At the PBEsol on HSE06 geometries level, S on O's site next to interstitial F in alpha-quartz SiO2 (P3221) (charge 0, spin 1/2, about C1 symmetry, nucleus: Si with 3 O at 1.60 to 1.61 Å and 1 S at 2.09 Å, 2.09 Å from the atom with the most spin) (remark: the isotropic part lacks core polarization) shows an isotropic ²⁹Si hyperfine coupling a of 25.7 MHz and an axial ²⁹Si hyperfine coupling b (A∥ = a + 2b) of -0.57 MHz. According to DD-PBE0 on HSE06 geometries, a F–B defect pair (Fᵢ–B(Si)) in zinc blende Si₀.₅Ge₀.₅ (an ordered alloy, charge -1, spin 1/2, about C3v symmetry, nucleus: Si with 4 Ge at 2.40 to 2.41 Å, 3.83 Å from the atom with the most spin, mean of 3 alike) (remark: this charge is never the stable one; probably depends on the cell's size; rough, as it's sensitive to the k-mesh; the isotropic part lacks core polarization) has an isotropic ²⁹Si hyperfine coupling a of -9.50 MHz and an axial ²⁹Si hyperfine coupling b (A∥ = a + 2b) of 0.13 MHz. According to HSE06 hybrid DFT, a S–Bi defect pair (SSi–BiSi) in elemental silicon (charge 0, spin 1/2, about Cs symmetry, nucleus: Si with 4 Si at 2.36 to 2.37 Å, 5.85 Å from the atom with the most spin, mean of 2 alike) (remark: probably depends on the cell's size; the isotropic part lacks core polarization) has an isotropic ²⁹Si hyperfine coupling a of -22.1 MHz and an axial ²⁹Si hyperfine coupling b (A∥ = a + 2b) of -0.57 MHz. According to HSE06 hybrid DFT, N on C's site next to S on C's site in 4H-SiC (P63mc) (4H polytype, charge 0, spin 1/2, on the hexagonal site of C and the quasi-cubic site of C, about Cs symmetry, nucleus: Si with 4 C at 1.88 to 1.90 Å, 2.75 Å from the atom with the most spin, mean of 2 alike) (remark: probably depends on the cell's size; the isotropic part lacks core polarization) has an isotropic ²⁹Si hyperfine coupling a of -10.4 MHz and an axial ²⁹Si hyperfine coupling b (A∥ = a + 2b) of -1.96 MHz. At the r²SCAN on HSE06 geometries level, a vanadium substitutional on Si in beta-trisilicon tetranitride (P6₃/m, hexagonal) (charge -1, spin 1, about Cs symmetry, nucleus: Si with 4 N at 1.67 to 1.75 Å, 3.07 Å from the atom with the most spin, mean of 2 alike) (remark: the isotropic part lacks core polarization) shows an isotropic ²⁹Si hyperfine coupling a of -10.6 MHz and an axial ²⁹Si hyperfine coupling b (A∥ = a + 2b) of -0.51 MHz. At the DD-PBE0 on HSE06 geometries level, Ni on Si's site in Si2N2O (Cmc21) (charge -1, spin 3/2, about C1 symmetry, nucleus: Si with 1 O at 1.63 Å and 3 N at 1.69 to 1.73 Å, 3.05 Å from the atom with the most spin) (remark: the isotropic part lacks core polarization) shows an isotropic ²⁹Si hyperfine coupling a of -0.48 MHz and an axial ²⁹Si hyperfine coupling b (A∥ = a + 2b) of -0.39 MHz.